Computed values

Calculations on Ta6Pt7 (space group R-3m) with N12 yield a volume of 16 Å³ per atom.
With BEEF-vdW, we obtain for Sc4AgNi2Zn (space group R-3m) an E_form of -0.4 eV per atom.
With SevenNet-l3i5 (machine-learned potential), we obtain for TlYbF3 (space group Pm-3m) a lowest optical-branch frequency at the BZ center (negative for an imaginary mode) of 16.47 cm^-1.
With PBEsol, we obtain for MgIr2Sn2 (space group P4/nmm) a volume of 20 Å³ per atom.
Calculations on BaMg2LaFe (space group P4/mmm) with AM05 yield a DOS within ~0.2 eV of EF of 0.893 states/eV per atom.
With r2SCAN, we obtain for CsMg4SbAs2 (space group P4/mmm) ((100) in-plane biaxial strain of +1%) a theoretical min. direct gap of 1.392 eV.
With LDA, we obtain for Co2FeGa (space group Fm-3m) a DOS within ~0.2 eV of EF of 0.400 states/eV per atom, an average Fermi velocity of 4.607 10⁵ m/s, a spin polarization ratio near the Fermi energy of 9.27 %, a G_VRH of 97.48 GPa, a VRH-averaged elastic modulus E of 257.0 GPa and a C11 of 302.1 GPa.
With LDA, we obtain for LiMgLa2Ru2Si4 (space group C222) ((001) in-plane biaxial strain of +3%) a DOS within ~0.2 eV of EF of 0.799 states/eV per atom.